[HSE06] zinc blende gallium antimonide (#216), defect pair of Ga on the Sb site and Si replacing Sb: (−/2−) level relative to the valence band maximum = 0.38 eV, (−/2−) level's depth below the conduction band minimum = 0.38 eV, (2−/3−) level relative to the valence band maximum = 0.41 eV, (2−/3−) level's depth below the conduction band minimum = 0.34 eV
[r²SCAN] OTi3Zn (#63), (001) surface, TiZn termination above Ti and, on the other side, Ti termination above O: averaged surface energy E_surf = 2.03 J/m2, mean surface stress (fxx + fyy)/2 (tension positive) = 3.0 N/m
[r²SCAN] Fe5Si3 (#193), neutral Fe vacancy, 4d (1/3, 2/3, z) with z = 0, Fe-rich chemical potentials (remark: Another defect let the crystal relax to a form that is 3 meV per atom lower, so the crystal may be unstable, though in a metal so small a gain may come from the sampling of k-points): E_f = 1.03 eV
[r²SCAN] AlB2-type magnesium diboride (#191), neutral Mg vacancy, magnesium chemical potential at its upper limit: unrelaxed defect formation energy = 2.80 eV
[r²SCAN with HSE06 band edges] AlGaSe6Zn3 (#146), Dy replacing Zn (remark: 4f levels left out): (−/3−) level relative to the valence band maximum = 2.55 eV, (−/3−) level's depth below the conduction band minimum = 0.03 eV
[HSE06] chalcopyrite GaAs0.5P0.5, As on the Ga site: (2+/+) level relative to the valence band maximum = 0.64 eV, (2+/+) level's depth below the conduction band minimum = 1.41 eV, (+/0) level relative to the valence band maximum = 1.03 eV, (+/0) level's depth below the conduction band minimum = 1.03 eV, (0/−) level relative to the valence band maximum = 1.92 eV, (0/−) level's depth below the conduction band minimum = 0.13 eV
[r²SCAN+rVV10 with HSE06 band edges] AgCsHfTe3 (#11), Nb replacing Hf, defect formation energy minimized over growth conditions: defect formation energy with EF halfway between the VBM and CBM = 0.55 eV
[r²SCAN] D8m pentamolybdenum trisilicide, dilute Ge dopant (remark: it replaces Si): enthalpy of solution at saturation = 0.12 eV, solute misfit volume = 2.0 Å³ per solute atom
[r²SCAN with HSE06 band edges] ordered Ga0.5Al0.5P (#122), native Al interstitial: no. of unpaired e⁻ (charge +3) = 0.00, no. of unpaired e⁻ (charge +2) = 1, no. of unpaired e⁻ (charge +1) = 0.00
[r²SCAN] LaxY1−xScO3 (x = 0.75) (#62), disordered solid solution: formation energy from the elements = -3.83 eV atom⁻¹
[HSE06] RuSbTa (#216), Sb vacancy: (+/0) level relative to the valence band maximum = 0.79 eV, (+/0) level's depth below the conduction band minimum = 0.51 eV, (0/−) level relative to the valence band maximum = 0.87 eV, (0/−) level's depth below the conduction band minimum = 0.43 eV, (−/2−) level relative to the valence band maximum = 1.03 eV, (−/2−) level's depth below the conduction band minimum = 0.26 eV
[r²SCAN] tungsten disulphide, diffusion of interstitial H, bulk 2H, 1- charge state (remark: r2SCAN's barrier changed by -0.10 eV from the smaller supercell to the larger, so it may not be converged in the cell's size; this method missed its lab check): diffusion barrier in the (0 0 1) plane = 0.36 eV
[r²SCAN] Al7Au3Ho (#167), (01-12) surface, Au termination above Al and Ho: WF = 4.16 eV
[DD-RSH-CAM] CClLaN2 (#11), native La interstitial: (3+/2+) level relative to the valence band maximum = 3.50 eV, (3+/2+) level's depth below the conduction band minimum = 2.06 eV
[HSE06] low quartz (silicon dioxide), defect pair of B replacing Si and H at an interstitial site: defect magnetic moment μ in the q = +1 state = 1 Bohr magnetons, defect magnetic moment μ in the q = 0 state = 0 Bohr magnetons
[r²SCAN with HSE06 band edges] Ca3WO6 (R-3), Ni on W's site, site 3a at 0 0 0: zero-phonon line (ZPL) for electron capture at q = -1 = 2.69 eV, lattice reorganization energy λ (e⁻ capture, initial q = -1) = 0.83 eV, mean energy of the phonons coupled to electron capture by a center of charge -1 = 65 meV, S (Huang–Rhys, lower bound) for e⁻ capture at q = -1 = 12.6, classical electron capture barrier for charge state -1 = 1.05 eV, emission peak energy for radiative electron capture in charge state -1 = 1.87 eV